DFT results

| Crystal | Space group | System | Functional | Remark | Result |
|---|---|---|---|---|---|
| amorphous oxide with a metal composition of In:Ga:Zn = 4:2:3 | - | In atom (bonded to 6 O; 3.94 Å from the defect) at an O vacancy holding one H (charge -1; as H on metal; the missing O was bonded to 3 In and 1 Zn; nearest metals In at 1.9 Å, In at 2.2 Å, In at 2.2 Å, In at 2.4 Å and Zn at 2.9 Å) | LAK on r²SCAN geometries | such values missed their lab check, which had only other elements; a learned potential made the glass; it may ionize in a larger cell; metals trap two of the electrons, and in HSE06 such forms are almost never as stable as charge +1 | QCC C_Q for In-115 -213 MHz |
| gaseous ZnHPh | - | name: hydrido(phenyl)zinc | ωB97M-V without VV10//ωB97X-D3(BJ) | not checked against measurements | α_iso (static, electronic) 14.3 Å³ |
| amorphous oxide with a metal composition of In:Ga:Zn = 2:2:1 | - | O atom (neighbours Zn at 1.95 Å (which has 4 O), In at 2.11 Å (5 O), In at 2.16 Å (6 O), In at 2.24 Å (6 O)), sample 3, generated by quenching, no defect introduced | r²SCAN ΔSCF | not checked against measurements; a learned potential made the glass | ΔBE(O 1s) relative to the O mean in the defect-free film 0.18 eV |
| a 2-atom Au cluster on monolayer 1T-HfS2 | - | lowest form found, unreacted with the surface | DFT-PBEsol | the same calculation in r2SCAN+rVV10 missed its lab check; rests on an intact structure that is metastable against reacting with the surface | Eb/n relative to isolated adatoms (positive = attractive) 0.26 eV; ΔE for detaching one adatom to infinite separation on the surface 0.53 eV |
| buckled-dimer p(2×2) phase of the clean Si0.5Ge0.5 (100) face | - | SiCl4 adsorbed, lateral cell area: 1.22 nm² | transition-state theory on optB88-vdW//r²SCAN+rVV10 | not checked against measurements; one random arrangement of the alloy | Arrhenius activation energy for molecular desorption (250 °C) 0.44 eV; log10 of the rate constant for non-dissociative desorption in s⁻¹ at 150 °C 10.3; log10 of the rate constant for non-dissociative desorption in s⁻¹ at 250 °C 11.3; log10 of the rate constant for non-dissociative desorption in s⁻¹ at 350 °C 12.0; log10 of the rate constant for non-dissociative desorption in s⁻¹ at 450 °C 12.4 |
| α-cristobalite SiO2 cut along the (101) plane and hydroxylated to 4.9 Q³ Si–OH groups per nm² | - | etch step (*O)3Si(CH3) + H2O(g) → (*O)3Si(OH) + CH4(g) (H2O replacing CH3), periodic slab with a lateral area of 1.63 nm² | r²SCAN+rVV10 | not checked against measurements | E_ads = E(surface + reactant) − E(surface) − E(reactant) -0.72 eV; E(separated products) − E(separated reactants) -1.19 eV; ΔE (separated reactants → adsorbed products) -1.36 eV; desorption energy of the gas-phase product 0.17 eV |
| Ru substituting for one Al atom in the top layer of Al/Ir-terminated IrAl(110) | - | - | r²SCAN+rVV10 on rescaled rev-vdW-DF2 geometries | the same calculation in rev-vdW-DF2 missed its lab check on pure metals | E_sub (Ru replacing Al, solid Ru and Al as references) 3.50 eV; segregation energy ΔE_seg referenced to a like site 4.4 Å beneath the surface (negative values favour this site) -0.92 eV |
| Pca2₁ ZrO2 with 3.12% Ca on cation sites, compensated by vacancies on 1.56% of O sites | - | Zr31CaO63 SQS (one configuration), (001) film strained biaxially by +1%, collective polarization reversal, anions crossing the cation planes, Pbcm-mediated | DFT (LDA) | the same calculation in r2SCAN+rVV10 missed its lab check; real films switch at far lower fields | Ec (intrinsic, max. path slope, forward) 15.2 MV/cm; homogeneous-switching coercive field from the path's steepest slope, backward 15.2 MV/cm |
| gaseous In(NMe2)2⁺ | - | singlet, cation of: bis(dimethylamido)indium | r²SCAN-D4//ωB97X-D3(BJ) | a ground state's spin is unsure | S–T gap E_triplet − E_singlet (without ZPVE) -0.07 eV |
| monoclinic HfO2 | P21/c | La on Hf's site next to interstitial H, net spin 0 μB at charge 0 and 1 μB at charge -1 | DFT-r2SCAN | one charge is never the lowest (negative U); one charge would lose its carrier to a band; such energies were too low in their lab check | vertical photoionization energy for electron emission from charge state -1 0.67 eV |
| aluminium nitride | P6_3mc | N-site Si at an IDB* on the (10-10) plane, defect charge of -1 | DFT-r2SCAN | - | silicon Bader net charge at the nearest site to the fault plane -2.88 e; d_min(Si–X) at the site nearest the fault plane, X = any neighboring atom 2.177 Å; Bader charge of Si far from the fault -2.84 e; dNN(Si) far from the fault 2.189 Å |
| interstitial C at the asymmetric 52.2° grain boundary (3 -4 0)/(2 -11 10) (Σ75) in bcc W | - | site ranked 96 of 135 from the most stable by a learned potential, 0.66 solute atoms per nm² | DFT-PBEsol | not checked against measurements | energy of segregation from the most favorable bulk W site (negative for exothermic segregation) -0.81 eV |
| polar orthorhombic (Pca21) HfO2 with Eu on 12.5% of the cation sites and compensating vacancies on 3.12% of the O sites | - | stress-free, one quasi-random Hf28Eu4O62 cell, single domain, axis 1 the long one and 3 along the polarization as counted from fluorite | DFT-PBEsol | not checked against measurements | piezoelectric strain coefficient d33 -1.3 pm/V; piezoelectric strain coefficient d31 2.6 pm/V; piezoelectric strain coefficient d32 -3.3 pm/V; piezoelectric strain coefficient d15 5.4 pm/V; piezoelectric strain coefficient d24 9.4 pm/V; effective piezoelectric coefficient d33,f of a clamped film along c -1.72 pm/V |
| the fcc Rh(111) / about 20 Å of melt-quenched TaN / fcc Rh(111) junction | - | mean of 3 small samples, listed from the bottom up, close-packed rows parallel, the two leads twinned | r²SCAN + Landauer transport | this method missed its lab check on sharp joins of pure metals; a learned potential made the glass; it has moments that may be an artifact | areal resistance 9.27 fΩ m² |
| process MoF3Cl2(g) + e⁻ → MoF3Cl(g) + Cl⁺(g) + 2e⁻ | - | - | PBE0-D3(BJ)//ωB97X-D3(BJ) | not checked against measurements | 0 K thermochemical threshold energy 15.42 eV |
| one adsorbed Ir atom at an A-type step (square microfacet) of Ir(111) with an alternating Ir–Co step edge | - | - | transition-state theory on r²SCAN+rVV10 with PBEsol's prefactor | this method missed its lab check on barriers; the adatom is metastable, as it's lower once it enters or rearranges the surface; the added element's arrangement is assumed | adatom jump rate per path on the terrace at 25 °C 4.2e+06 s⁻¹; adatom jump rate per path on the terrace at 100 °C 6.2e+07 s⁻¹; adatom jump rate per path on the terrace at 250 °C 1.3e+09 s⁻¹; adatom jump rate per path on the terrace at 400 °C 7.2e+09 s⁻¹ |
| the gas-phase ion-pair formation e⁻ + CoCl2(NCMe) → CoCl2⁻ + MeCN⁺ + e⁻ | - | NCMe: acetonitrile | B2GP-PLYP-D3(BJ)//ωB97X-D3(BJ) | not checked against measurements; spin-contaminated | 0 K thermochemical threshold energy 10.28 eV |
| the aqueous cleavage of the Ge-O bond of GeH(GeH3)2-OH (a cluster model of germanium) by HF with H3O⁺ | - | 3 further explicit waters, etchant at 1 mol/L, its parts already together, associative path | B3LYP-D4/C-PCM | this method missed its lab check; rough, as its top isn't a saddle | rise in G at 25 °C evaluated between the same two points as the ωB97M-V barrier 14.0 kJ mol⁻¹ |
| amorphous Al2O3 on amorphous InGaZn4O7 | - | Zn atom (bonded to 4 O at 1.93 to 2.05 Å; 5.3 Å into the amorphous InGaZn4O7 from the interface) in a stack | PBEsol ΔSCF on HSE06 geometries | atoms' shifts narrowly missed their lab check; one small model of the interface | Zn 2p BE shift (reference: mean peak position inside the amorphous InGaZn4O7 film) 0.14 eV; initial-state component of the zinc 2p chemical shift from the mean peak position inside the amorphous InGaZn4O7 0.15 eV; Zn 2p final-state shift vs. the mean BE inside the a-InGaZn4O7 layer -0.01 eV |
| Nb3B3C | Cmcm | r2SCAN-optimized geometry with lattice parameters c < a < b | r²SCAN with spin–orbit coupling | - | a-axis ρ₀λ figure of merit in the constant-mean-free-path approximation 12.6 ×10⁻¹⁶ Ω m²; b-axis ρ₀λ figure of merit in the constant-mean-free-path approximation 39.9 ×10⁻¹⁶ Ω m²; c-axis ρ₀λ figure of merit in the constant-mean-free-path approximation 13.7 ×10⁻¹⁶ Ω m²; ρ·λ (constant-MFP model, with ρ taken as 3/Tr σ) 16.9 ×10⁻¹⁶ Ω m² |
| polar orthorhombic (Pca21) Hf0.5Zr0.5O2 with Ge on 3.12% of the cation sites and uncompensated vacancies on 3.12% of the O sites | - | stress-free, one quasi-random Zr16Hf15GeO62 cell | DFT-HSE06 | not checked against measurements | calculated band gap (counting any defect levels) 2.74 eV |
| the aqueous cleavage of the Si-N bond of Si(NH2)2F-NHSiH3 (a cluster model of silicon nitride) by HCl | - | 3 further explicit waters, etchant at 1 mol/L, its parts already together, associative path | DLPNO-CCSD(T)/CBS//B3LYP-D4 plus ωB97M-V/SMD solvation | this method missed its lab check | Gibbs free energy of the third intermediate (adduct) relative to the separated reactants at 25 °C -67.0 kJ mol⁻¹; G(TS4) − G(separated reactants) for Si–Cl bond formation at 25 °C 10.5 kJ mol⁻¹; free energy of the adduct INT4 relative to the isolated reactants at 25 °C -14.6 kJ mol⁻¹; G_rel of the 5th TS (Si-N bond scission, T = 25 °C, referenced to separated reactants) 10.1 kJ mol⁻¹; ΔG of the product complex vs. separated reactants (25 °C) -40.6 kJ mol⁻¹ |
| D022 TaNi3 | I4/mmm | single-crystalline, specularity parameter p = 0, average over crystal orientations | PBEsol + a Boltzmann size-effect model | not checked against measurements; its bulk resistivity comes from a calculation that missed its lab check | thin-film resistivity at 295 K and 5 nm thickness 22.5 μΩ·cm; thin-film resistivity at 295 K and 10 nm thickness 16.3 μΩ·cm; thin-film resistivity at 295 K and 20 nm thickness 12.9 μΩ·cm; thin-film resistivity at 295 K and 50 nm thickness 10.8 μΩ·cm |
| gaseous NS⁻ | - | triplet, anion of: nitrogen monosulfide | ωB97X-D3(BJ) | - | net atomic charge of nitrogen in the Hirshfeld scheme -0.51 e; net atomic charge of sulfur in the Hirshfeld scheme -0.49 e; unpaired spin population on nitrogen from Hirshfeld analysis 1.21; unpaired spin population on sulfur from Hirshfeld analysis 0.79 |